DFT results

PBEsol on HSE06 geometries gives C on O's site next to Ga on Al's site in α-Al2O3 (R-3c) (charge -1, spin 1/2, about C1 symmetry, nucleus: O with 3 Al at 1.85 to 1.93 Å and 1 Ga at 1.94 Å, 3.01 Å from the atom with the most spin) an a_iso(¹⁷O) of -8.25 MHz, a ¹⁷O anisotropic hfi parameter (A∥ − a)/2 of -2.83 MHz, an oxygen-17 quadrupole coupling constant (QCC) of 2.22 MHz and an integrated spin magnetization in the atom's Voronoi volume of 0.017 electrons.

PBEsol on HSE06 geometries predicts that a Sn substitutional on Hf adjacent to interstitial Li (Sn_Hf–Li_i) in baddeleyite-type hafnium(IV) oxide (charge 0, spin 1/2, about C1 symmetry, nucleus: O with 2 Hf at 2.03 to 2.13 Å, 1 Sn at 2.14 Å and 1 Li at 2.22 Å, 2.14 Å from the atom with the most spin) (remark: this charge is never the stable one) has an a_iso(¹⁷O) of -61.2 MHz, a ¹⁷O anisotropic hfi parameter (A∥ − a)/2 of -10.0 MHz and an integrated spin magnetization in the atom's Voronoi volume of 0.068 electrons.

r²SCAN on HSE06 geometries predicts that a Fe substitutional on Ga adjacent to a Li substitutional on Ga (Fe_Ga–Li_Ga) in β-gallium sesquioxide (C2/m, monoclinic) (charge -1, spin 2, on the Ga site with 4 O at a mean 1.84 Å and the Ga site with 6 O at a mean 2.00 Å, about C1 symmetry, nucleus: O with 1 Fe at 1.70 Å, 1 Ga at 2.03 Å and 1 Li at 2.09 Å, 1.7 Å from the atom with the most spin) (remark: in a test radical the isotropic part was over 25% off the all-electron value) has an a_iso(¹⁷O) of -10.2 MHz and a ¹⁷O anisotropic hfi parameter (A∥ − a)/2 of 10.2 MHz.

PBEsol on HSE06 geometries predicts that C on O's site next to La on Zr's site in monoclinic ZrO2 (P21/c) (charge 0, spin 1/2, on the O site with 4 Zr at a mean 2.21 Å, about C1 symmetry, nucleus: O with 3 Zr at 2.03 to 2.16 Å, 4.55 Å from the atom with the most spin) has an a_iso(¹⁷O) of -11.5 MHz, a ¹⁷O anisotropic hfi parameter (A∥ − a)/2 of -2.62 MHz, an oxygen-17 quadrupole coupling constant (QCC) of -0.73 MHz and an integrated spin magnetization in the atom's Voronoi volume of 0.017 electrons.

PBEsol on HSE06 geometries gives a N substitutional on O adjacent to a Na substitutional on Mg (N_O–Na_Mg) in magnesium monoxide (MgO) (Fm-3m, cubic) (charge +3, spin 1/2, about C1 symmetry, nucleus: O with 1 N at 1.36 Å, 3 Mg at 2.12 to 2.34 Å and 1 Na at 2.21 Å, 1.36 Å from the atom with the most spin) an a_iso(¹⁷O) of -7.57 MHz, a ¹⁷O anisotropic hfi parameter (A∥ − a)/2 of -28.6 MHz, an oxygen-17 quadrupole coupling constant (QCC) of -12.3 MHz and an integrated spin magnetization in the atom's Voronoi volume of 0.164 electrons.

HSE06 predicts that interstitial K in alpha-quartz SiO2 (P3221) (charge 0, spin 1/2, about C1 symmetry, nucleus: O with 2 Si at 1.60 to 1.61 Å, 3.59 Å from the atom with the most spin, mean of 2 alike) (remark: this charge is never the stable one) has an a_iso(¹⁷O) of -14.4 MHz, a ¹⁷O anisotropic hfi parameter (A∥ − a)/2 of -1.23 MHz, an oxygen-17 quadrupole coupling constant (QCC) of -5.53 MHz, an EFG asymmetry parameter η of 0.15, an integrated spin magnetization in the atom's Voronoi volume of 0.031 electrons and a s-projected spin magnetization within the atom's PAW sphere of 0.002 electrons.

HSE06 gives a C substitutional on O adjacent to a Mg substitutional on Hf (C_O–Mg_Hf) in hafnium zirconate (HfZrO4) (Pc, monoclinic) (polar orthorhombic phase, Hf and Zr in alternate (001) planes, charge -1, spin 1/2, on the O site with 2 Hf and 1 Zr at a mean 2.11 Å, about C1 symmetry, nucleus: O with 2 Zr at 2.10 to 2.21 Å, 1 Mg at 2.17 Å and 1 Hf at 2.18 Å, 2.75 Å from the atom with the most spin) an a_iso(¹⁷O) of -21.0 MHz, a ¹⁷O anisotropic hfi parameter (A∥ − a)/2 of -5.84 MHz, an oxygen-17 quadrupole coupling constant (QCC) of 1.43 MHz, an EFG asymmetry parameter η of 0.70, an integrated spin magnetization in the atom's Voronoi volume of 0.042 electrons and a s-projected spin magnetization within the atom's PAW sphere of 0.003 electrons.